Computed values

Crystal, Symmetry, System, Method, Remark, Result
ZrTi4VN6, P1, "Va_N^× (next to 3 Ti, 2 V and 1 Zr), 36 atoms per supercell, pure elements as reference", DFT-HSE06, doubtful: it includes the strain energy of another functional's geometry, energy of formation 2.5 eV
InPS3Se, P1, "O_S (site 2 of 3), 1 in every 18 substituted", SOGGA11, -, computed largest energy gap near the Fermi level 2.586 eV; computed E_LUMO − E_HOMO 2.586 eV
LaCu2InO4, P-3m1, "(11-20) facet, thickness t = 9.0 Å", DFT-HSE06, -, computed band gap E_g 1.8 eV
Ti3Ru, Fm-3m, "(110) facet, thickness t = 6.6 Å", DFT-r2SCAN, -, magnetization M 0.7 μB/atom